First-principles data

DFT (r2SCAN) gives MoCo (P4/mmm) an average volume per atom of 12.7 A^3/atom. PET-OMAD-S (machine-learned potential) predicts that KInO2 (P63/mmc) has a lowest ω_opt(Γ) (< 0 if imaginary) of 52.45 cm-1, a direction-averaged lattice contribution to the thermal conductivity at 300 K of 8.141 W/m·K, a lattice thermal conductivity perpendicular to the c axis at 300 K of 10.20 W/m·K, a phonon thermal conductivity along the c-axis at 300 K of 4.025 W/m·K and a directionally averaged lattice thermal conductivity at 300 K without isotope scattering of 8.183 W/m·K. PET-MAD-S 1.6 (machine-learned potential) gives C1 Hf2 Te1 (R-3m) an average volume per atom of 17.6 A^3/atom. rVV10 predicts that Hf2 Te6 Ti1 (P-3m1) (+2% isotropic strain within the (0001) plane) has a lowest ω_opt(Γ) (< 0 if imaginary) of 18.47 cm-1. MACE-MPA-0 (machine-learned potential) gives Ag1 Au1 Br3 Cl2 Cs3 (I4mm) a highest phonon frequency at q = 0 for the cell used in the calculation of 194.5 cm-1. When unstrained IrO2 (rutile, P42/mnm) is measured, a = 4.499, c = 3.155 Å. When unstrained IrO2 (tetragonal, P42/mnm) is measured, the density is 11.7 g/cm³ (298 K). DFT (r2SCAN) predicts that iridium oxide (P42/mnm) (-3.6% isotropic strain within the (110) plane) has a lattice parameter a of 4.457 Å, a unit cell dimension c of 3.048 Å, a volumetric mass density of 12.32 g/cm^3, a mean NN distance of 1.920 Å, a minimum distance from Ir to its nearest neighbors of 1.879 Å and a longest Ir–neighbour distance in the first coordination sphere of 1.981 Å. optPBE-vdW gives Al1 Ga3 P2 Sb2 (P3m1) an enthalpy of formation of -0.23 eV per atom. DFT (PBEsol) gives Ag1 Ca2 Zn3 (R-3m) an incompressibility of 58 GPa. HISS gives delta-Al3Ni2 (P-3m1) an average volume per atom of 13.3 A^3/atom. r²SCAN+rVV10 predicts that Al1 In1 Li2 S2 Se2 (C2) has a theoretical bandgap of 2.37 eV. DFT (r2SCAN) gives Rh2O3(II)-type gallium(III) oxide (-2% axial strain in the [001] direction) a lowest ω_opt(Γ) (< 0 if imaginary) of 138.5 cm-1. DFT (PBEsol) gives Ga1 In3 N7 Sc3 (R3m) (remark: doubtful) a static k value of 51.6.